Calculated properties

formula	system	theory	remark	Si 2p3/2 core-electron binding energy shift (ΔCEBE) from Si attached to N and 3 C in an isolated Me3SiNMe2 molecule [eV]	Si 2p3/2 CLS, initial-state component, relative to Si bonded to N and 3 C in Me3SiNMe2(g) [eV]	final-state component of the Si 2p3/2 core-level shift (CLS) vs. Si bonded to N and 3 C in gas-phase Me3SiNMe2 [eV]
zinc-blende ZnS(110) at 1 ML H₂S (one per top Zn), a third of it split into SH and H	Si atom (in C5H16NSi, which has no bond to the surface; bonded to 3 C and N) of reacted SiMe3(NMe2) (turned into C5H16NSi (with H from the slab, with no bond to the surface)), surface concentration Γ = 0.82 nm⁻²	r2SCAN ΔSCF on r2SCAN+rVV10 geometries	not checked against measurements; the surface is metastable, as it has a lower form; other products may be lower	1.30	2.27	-0.97